Simulation summary

1. an O vacancy with 2 Al in place of 2 Hf beside it near the interface of amorphous HfO2 on amorphous In2O3, 0.0 Å into the amorphous HfO2 from interface 1: HSE06 (remark: one site in one model; one charge is only metastable; this method missed its lab check) defect level (+2/+1) above EV of a-In₂O₃ 2.15 eV